Calculated properties

RPBE run on MoCo intermetallic [Pm-3m] finished: net spin moment = 1.1 μB/atom
PET-OMat-S (machine-learned potential) run on PdCuAuSn [Pmm2] finished: incompressibility = 116 GPa
PBEsol run on La3Y3TaNbSe14 [P1] (remark: doubtful) finished: hole effective mass mh* harmonically averaged over directions = 0.464 m₀
LDA run on bismuth trisulfide, two-dimensional crystal, uniaxially strained by +6% along a shortest lattice vector (remark: doubtful) finished: hole effective mass mh* harmonically averaged over directions = 0.580 m₀
PBE run on ZnO [F-43m] finished: calculated minimum direct band gap = 0.616 eV; vs lab value: band gap 3.27 eV (zinc blende)
GW (G₀W₀@PBE) run on silver antimony diselenide [P3m1] finished: calculated minimum direct band gap = 0.702 eV
PBEsol run on CuAl2O2S2 [Imma], [010] axis strained uniaxially by +1.5% finished: maximum first-shell bond length around aluminum = 1.955 angstrom, average strain perpendicular to the loading direction = -0.251 %
PBE run on alpha-quartz silicon(IV) oxide, (0001)-plane biaxial strain: -0.8% finished: εzz (z normal to the (0001) plane) = 0.157 %